DFT results

Calculations on tetragonal Li₂CN₂ (I4/mmm) with r²SCAN yield a formation energy from the elements of -0.8 eV per atom.

Calculations on YAgOSe (P4/nmm) with r²SCAN yield a formation energy from the elements of -2.2 eV per atom.

Calculations on monoclinic In₄SiS₄ (Cc) with r2SCAN+rVV10 yield a formation energy from the elements of -0.5 eV per atom.

Calculations on sodalite-type Li₄Al₃Si₃O₁₂Cl with r²SCAN yield a formation energy from the elements of -3.0 eV per atom.

Calculations on hexagonal calcium gallium nitride Ca₆GaN₅ (P6₃/mcm) with r²SCAN yield a formation energy from the elements of -1.0 eV per atom.

Calculations on monoclinic thallium vanadium sulfide TlV₅S₈ (Cm) with r²SCAN yield a formation energy from the elements of -1.2 eV per atom.

In the lab, VO2 (alpha, monoclinic, P21/c) shows a formation enthalpy of -717.6 kJ/mol (298 K). Calculations on tetragonal vanadium oxide VO₂ (I4/m) with r2SCAN+U yield a formation energy from the elements of -2.4 eV per atom.

Calculations on rhombohedral barium niobium tungsten oxide Ba₄Nb₂WO₁₂ (R3m) with r²SCAN yield a formation energy from the elements of -3.1 eV per atom.

Calculations on α-PbBiVO₅ with r²SCAN yield a formation energy from the elements of -1.9 eV per atom.

Calculations on orthorhombic AgBiSCl₂ (Cmcm) with r²SCAN yield a formation energy from the elements of -0.8 eV per atom.

With r²SCAN, we obtain for monoclinic La₂N₂S (C2/c) a formation energy from the elements of -1.8 eV per atom.

Calculations on monoclinic AgMo(SO₄)₂ (C2/m) with r2SCAN+U yield a formation energy from the elements of -1.5 eV per atom.